Q³ α-cristobalite SiO2(101) surface (4.9 SiOH nm⁻²), band of the Si-O stretch of OH bonded to Si (mixed with the motion of the slab's own bonds; 2 modes per cell) at the reacting site after the step O-MoCl4* + SiH4 → O-MoHCl3* + SiH3Cl (earlier: MoCl5 binds at O-H and loses Cl as HCl), 1.6 nm² supercell
functional: rev-vdW-DF2
remark: such values missed their lab check in r2SCAN+rVV10; the product may have lower forms
harmonic freq. (intensity-weighted avg.): 931 cm⁻¹